Computed values

rev-vdW-DF2 gives the reaction H2* → 2 H* on Ru(0001) precovered with 2.5 (Cp) per nm² (1.59 nm² cell) (remark: this method missed its lab check on clean surfaces' barriers; the clean surface's cell may differ in width; the top lies below the separated reactants or products) an energy of the transition state less that on the clean surface, both relative to the gas of 0.03 eV.
optB88-vdW//rev-vdW-DF2 gives the reaction Mo((CH3)3CN)2(N(CH3)2)2* → Mo((CH3)3CN)2(N(CH3)2)* + N(CH3)2* on Mo(110) precovered with 24.0 B per nm² (periodic surface cell of 1.75 square nanometres) (remark: the same calculation in rev-vdW-DF2 missed its lab check on clean surfaces' barriers; the search may have missed a lower arrangement of the layer; it binds differently on the clean surface) an energy of the transition state less that on the clean surface, both relative to the gas of 0.31 eV.